| Crystal | Space group | System | Theory | Result | lab value |
|---|---|---|---|---|---|
| BiZr2O2 | I4/mmm | (105) surface | r²SCAN | surface energy γ 0.94 J/m^2 | - |
| YAgTa2Te6 | Cm | - | r²SCAN+rVV10 | mean atomic volume 28.3 Å3/atom | - |
| MnIrGe | P-62m, No. 189 | - | r²SCAN+rVV10 | mean atomic volume 14.9 Å3/atom | - |
| Mn5Fe2S8 | I4/mmm, No. 139 | - | HSE | calculated bandgap 0.00 eV | - |
| BaCo2AsP | I4mm, No. 107 | - | r²SCAN | enthalpy of formation -0.74 eV per atom | - |
| AgFeBr4 | P-42c, No. 112 | - | r²SCAN+U+rVV10 | max. AM spin splitting 0.38 eV; average altermagnetic (AM) splitting of opposite-spin bands 0.052 eV; energy gain of the most stable altermagnetic configuration over the lowest non-altermagnetic one 0.4 meV per magnetic atom | - |
| NiF2 | Pbcn | - | r²SCAN+rVV10 | crystallographic density Dx 4.99 g/cm^3; formation energy with respect to competing phases 8 meV/atom; cohesion energy 4.48 eV per atom | NiF2 (P42/mnm): density 4.72 g/cm³ (pycnometry in benzene), cohesive energy 4.26 eV per atom (heats of formation) |
| BeB2O4 | R-3, No. 148 | - | GGA-PBEsol | calculated bandgap 7.48 eV | - |